We ran rev-vdW-DF2 on BP (space group P6_3/mmc) and found that its energy of formation is -0.02 eV/atom. In the lab, BP (cubic, F-43m) shows a formation enthalpy of -115.5 kJ/mol (298 K).

We ran GGA-PBE on the (110) surface of CoTi (space group Pm-3m) (12.5 Å film) (remark: doubtful: it includes the strain energy of another functional's geometry) and found that its surface energy is 1.77 J/m2.

We ran GGA-PBEsol on the (001) surface of wolframite-type MgWO4 (space group P2/c) (4.9 Å film) and found that its surface energy is 0.98 J/m2.

When the (001) surface of tetragonal CsO2 (space group I4/mmm) (17.9 Å film) is calculated with GGA-PBEsol, the density of states within about 0.2 eV of the Fermi level is 2.169 states/eV per atom.